## wurtzite-type AlN with calcium substituted on 16.7% and hafnium on 16.7% of the cation sites, (0001) film, +1% biaxial strain, one Al32Ca8Hf8N48 SQS
r2SCAN+rVV10 results
mean Bader charge on Al atoms: 2.48 e
mean Bader charge on Ca atoms: 1.44 e
mean Bader charge on Hf atoms: 2.31 e
mean Bader charge on N atoms: -2.28 e